First-principles data

Task: estimate the DFT (PBE) result for a sheet of BN.
Answer: electron affinity 1.21 eV

Q: What does DFT (PBE) give for a sheet of WTe2?
A: The electron affinity is 3.62 eV.